Simulation summary

With HSE06 hybrid DFT, we obtain for As substituting for S (As(S)) in a sheet of Hf₂SSe₃ (25% As doping) a theoretical largest spacing between adjacent energy levels near the Fermi level of 1.090 eV and a theoretical gap between the highest occupied and lowest unoccupied levels of 0.000 eV.
Calculations on As substituting for Te (As(Te)) in orthorhombic CuLaCaSe₂Te (Cmcm, #63) (sublattice concentration 1/6) with r2SCAN meta-GGA (remark: doubtful: the moment doesn't fit the electron count, so bands are partly filled on this k-mesh) yield a theoretical largest spacing between adjacent energy levels near the Fermi level of 1.087 eV and a theoretical gap between the highest occupied and lowest unoccupied levels of 0.000 eV.
With DD-RSH-CAM, we obtain for Nb substituting for Mo (Nb(Mo)) in rhombohedral Mo₂BaK₂O₈ (R3̄m, #166) (sublattice concentration 1/4) a theoretical largest spacing between adjacent energy levels near the Fermi level of 3.468 eV, a cell spin magnetic moment of 1 μ_B and a largest atomic spin magnetic moment of 0.399 μ_B.
Calculations on Hg substituting for Zn in Cd2Zn2Se3Te (C2) (1 in 8) with DD-PBE0 yield a theoretical largest spacing between adjacent energy levels near the Fermi level of 1.502 eV and a theoretical gap between the highest occupied and lowest unoccupied levels of 1.502 eV.
With HSE06@PBE, we obtain for monoclinic HgCd₃Se₄ (Pm, #6) (-1.2% equibiaxial strain in (100) ∥ hexagonal {0001}) a theoretical largest spacing between adjacent energy levels near the Fermi level of 1.054 eV and a theoretical gap between the highest occupied and lowest unoccupied levels of 1.054 eV.
Calculations on RbK2Bi (Fm-3m) with GW (G0W0@r²SCAN) yield a theoretical largest spacing between adjacent energy levels near the Fermi level of 0.903 eV and a theoretical gap between the highest occupied and lowest unoccupied levels of 0.903 eV.
Calculations on the neutral Te vacancy (V(Te)) (site 1 of 6) in monoclinic ZnHgCd₄Te₆ (Cm, #8) (36-site supercell) with HSEsol yield a theoretical largest spacing between adjacent energy levels near the Fermi level of 1.452 eV and a theoretical gap between the highest occupied and lowest unoccupied levels of 1.452 eV.
Calculations on Br substituting for F (Br(F)) (next to 1 Mg and 2 Mn) in monoclinic MnMgF₄ (P2₁/c, #14) (sublattice concentration 1/24) with DD-r²SCANH yield a theoretical largest spacing between adjacent energy levels near the Fermi level of 8.261 eV, a theoretical gap between the highest occupied and lowest unoccupied levels of 8.261 eV, a cell spin magnetic moment of 0.000 μ_B and a largest atomic spin magnetic moment of 4.545 μ_B.